DFT results

compound	symmetry	system	theory	remark	result
WPBi	Pmn21	-	DFT-PBE	-	density of states within about 0.2 eV of the Fermi level 0.553 states/eV per atom
TiVPbS6	-	free-standing 2D crystal	r2SCAN+rVV10	-	density of states within about 0.2 eV of the Fermi level 0.252 states/eV per atom
RuCo3Si4	R3	-	WC	doubtful: differences from other cells or methods may come from unequal k-meshes, smearings or other settings	density of states within about 0.2 eV of the Fermi level 0.644 states/eV per atom; spin polarisation near the Fermi level -27.86 %; largest spin moment on one atom 0.211 μB
alpha-titanium	P63/mmc	-	SCAN	-	density of states within about 0.2 eV of the Fermi level 0.956 states/eV per atom; mean Fermi velocity 3.080 10⁵ m/s
TaNbC2	P-6m2	-	DFT-r2SCAN	-	density of states within about 0.2 eV of the Fermi level 0.425 states/eV per atom; mean Fermi velocity 6.252 10⁵ m/s
HfZr4C2N3	R-3m	-	DFT-PBEsol	-	density of states within about 0.2 eV of the Fermi level 0.247 states/eV per atom
Ru2RhAl3	P-3m1	-	rev-vdW-DF2	-	density of states within about 0.2 eV of the Fermi level 0.514 states/eV per atom
SrCaHfMnO6	Pmmm	-	DFT-PBEsol	doubtful	density of states within about 0.2 eV of the Fermi level 0.053 states/eV per atom; spin polarisation near the Fermi level 99.79 %
Pb2CdSeTe2	I4mm	+3% biaxial strain parallel to (001), zero out-of-plane strain	PW91	doubtful	density of states within about 0.2 eV of the Fermi level 0.048 states/eV per atom
MoReS6	P4/m	6 GPa	r2SCAN+SOC	-	density of states within about 0.2 eV of the Fermi level 0.321 states/eV per atom
Ti2TaVSi4	Pmm2	-	DFT-r2SCAN	-	density of states within about 0.2 eV of the Fermi level 0.475 states/eV per atom
Pb3Ge2Sn	P3m1	-	DFT-PBE	-	density of states within about 0.2 eV of the Fermi level 0.199 states/eV per atom
ReSTe	P63mc	-	DFT (LDA)	-	density of states within about 0.2 eV of the Fermi level 0.748 states/eV per atom
Ni2InSb	Fm-3m	-	DFT (LDA)	-	density of states within about 0.2 eV of the Fermi level 0.533 states/eV per atom; mean Fermi velocity 4.832 10⁵ m/s
PbRuO2Se	P4/mmm	15 GPa	LAK	-	density of states within about 0.2 eV of the Fermi level 0.746 states/eV per atom
NaNbF3	Pm-3m	12 GPa	vdW-DF-cx	-	density of states within about 0.2 eV of the Fermi level 0.968 states/eV per atom
Ge2Au2Te5	P-3m1	lattice parameters set to Ge2V2Te5 values	rev-vdW-DF2	-	density of states within about 0.2 eV of the Fermi level 0.471 states/eV per atom
ordered NiSi0.25Ge0.75	Pm	-2.4% biaxial strain parallel to (100)	DFT-PBEsol	-	density of states within about 0.2 eV of the Fermi level 0.270 states/eV per atom; mean in-plane stress, positive in tension -4.854 GPa
ScAuGe	P63mc	at 10 GPa	TPSS	doubtful	density of states within about 0.2 eV of the Fermi level 0.218 states/eV per atom
Ni3Sn2Sb2	Cm	-2.4% biaxial strain in the (001) plane	DFT-PBE	-	density of states within about 0.2 eV of the Fermi level 0.400 states/eV per atom
rutile NbO2	P42/mnm	-	revPBE	-	density of states within about 0.2 eV of the Fermi level 0.528 states/eV per atom
IrSn4	Ccce	+1.5% biaxial strain parallel to (001)	DFT-PBEsol	-	density of states within about 0.2 eV of the Fermi level 0.399 states/eV per atom; mean in-plane stress, positive in tension 1.378 GPa
LaTiO2Se	P4/mmm	on the lattice of LaTiO2S	DFT-r2SCAN	-	density of states within about 0.2 eV of the Fermi level 0.346 states/eV per atom
Cu4CoNiSn2	Amm2	-2.4% [001] uniaxial strain	DFT (LDA)	-	density of states within about 0.2 eV of the Fermi level 0.567 states/eV per atom; energy relative to the unstrained cell 3.606 meV/atom; uniaxial stress, positive in tension -3.822 GPa
SnSiNSb	P3m1	2 GPa	rev-vdW-DF2	-	density of states within about 0.2 eV of the Fermi level 0.155 states/eV per atom; mean Fermi velocity 4.763 10⁵ m/s
SnC	R-3m	-	DFT-PBE	-	density of states within about 0.2 eV of the Fermi level 0.143 states/eV per atom; shear modulus (Hill average) 39.32 GPa; Young's modulus (Hill average) 103.3 GPa; elastic constant C11 199.0 GPa; elastic constant C12 50.88 GPa; elastic constant C13 29.25 GPa
L10 NiCu	-	-	DFT (LDA)	doubtful	density of states within about 0.2 eV of the Fermi level 1.134 states/eV per atom
ordered Hf0.25Ti0.75Si	Pm	-	DFT-r2SCAN	-	density of states within about 0.2 eV of the Fermi level 0.257 states/eV per atom
Ir2Co5Ni	C2/m	+1.6% [100] uniaxial strain	DFT (LDA)	-	density of states within about 0.2 eV of the Fermi level 1.399 states/eV per atom; spin polarisation near the Fermi level -16.72 %; largest spin moment on one atom 1.623 μB
NbWSe3Te	P3m1	-	rev-vdW-DF2	-	density of states within about 0.2 eV of the Fermi level 0.543 states/eV per atom
NbWS2Se2	-	free-standing 2D crystal, ε_biax = +0.75% in plane	DFT-PBEsol	-	density of states within about 0.2 eV of the Fermi level 0.524 states/eV per atom
ReMoO6	P4/mmm	-1% biaxial strain parallel to (001)	DFT-PBE	-	density of states within about 0.2 eV of the Fermi level 0.156 states/eV per atom; energy relative to the unstrained cell 5.398 meV/atom; mean in-plane stress, positive in tension -6.514 GPa